We ran SevenNet-l3i5 (machine-learned potential) on hafnium cobalt nickel silicide (HfCoNi2Si4) [Pm] and found that its bulk modulus is 168 GPa.

When In7N2P3As2 [Cm] is calculated with MACE-MPA-0+D3(BJ) (machine-learned potential), the bulk modulus is 74 GPa.

When MoS2Se2W [P-6m2] is calculated with PET-OMAD-S+D3(BJ) (machine-learned potential), the bulk modulus is 78 GPa.

We ran SevenNet-l3i5 (machine-learned potential) on titanium hydride (TiH2) [I4/mmm] (keeping the ZrH2 lattice) and found that its bulk modulus is 57 GPa. Experimentally, unstrained TiH2 (phase not stated) has a bulk modulus of 142 GPa.